Calculated properties

ordered LaSe0.5S1.5 (No. 7); hybrid DFT (HSE06); alloy formation enthalpy from the P21/c parent compounds LaSe2 and LaS2: 3.190 meV atom⁻¹